First-principles data

1. MgYScAl [F-43m], (110)-oriented surface, t_film = 10.0 Å: r2SCAN density of states within about 0.2 eV of the Fermi energy 0.862 states/eV per atom